Simulation summary

Within r²SCAN ΔSCF, interstitial N in diamond cubic Si (space group Fd-3m) (charge -1, atom: Si with 1 N at 1.64 Å and 3 Si at 2.31 to 2.34 Å, 1.6 Å from the defect) (remark: such values missed their lab check; one k-point can split like atoms by about 0.3 eV; the frozen core may make Si's shifts 10 to 20% too large) is found to have a Si 2p core-level binding energy shift from the defect-free crystal of -0.66 eV, a Si 2p BE shift due to initial-state effects, relative to the perfect lattice of -0.88 eV and a screening contribution to the Si 2p binding-energy shift with respect to the pristine crystal of 0.22 eV.